Computed values

According to r2SCAN meta-GGA, Zr2ZnH2 (I4/mmm) has a density of 6.44 g/cm³, an energy above competing phases of 32 meV/atom, a cohesive energy of 3.98 eV/atom and a states at Fermi level of 0.44 per eV per atom.